DFT results

r2SCAN meta-GGA run on MAX-phase Ti₂GaC, Sb dopant on a Ga site (Sb_Ga), 1 in every 8 substituted finished: unit-cell edge length a = 3.082 Å, length of lattice vector c = 13.36 Å, ⟨dNN⟩ (dopant site, 12-fold coordination) = 2.972 Å, relative variation of the volume per atom = 0.913 %
r²SCAN+D4 run on Hg3STe2 (Imm2), (100) surface, 11.2 Å film finished: calculated VBM–CBM gap = 0.71 eV
HSE06 hybrid DFT run on LaTaO4 (I41/a), (101) surface, 4.9 Å film (remark: doubtful: it includes the strain energy of another functional's geometry) finished: surface energy per unit area = 0.80 J/m²
HSE06 hybrid DFT run on triclinic Hg₆Zn₃TeS₅Se₃ (P1), short dopant–dopant distance finished: calculated largest energy gap near the Fermi level = 0.702 eV, calculated energy gap between occupied and unoccupied states = 0.702 eV
HSE06 hybrid DFT run on tetragonal La₂Cr₂CSi₂ (I4/mmm) finished: DOS near EF (about ±0.4 eV) = 0.391 states/eV per atom
HSE06 hybrid DFT run on cubic Al₁₂Si (Im3̄), (001) surface, slab thickness = 3.8 Å finished: work function Φ = 3.91 eV
r2SCAN meta-GGA run on orthorhombic Sr₅Pd₂Sn (Fmmm) finished: unit-cell edge length a = 11.79 Å, cell parameter along the b axis = 11.79 Å, length of lattice vector c = 15.37 Å
HSE06 hybrid DFT run on InAl5As6 (C2) finished: unit-cell edge length a = 5.749 Å, cell parameter along the b axis = 17.24 Å, length of lattice vector c = 5.750 Å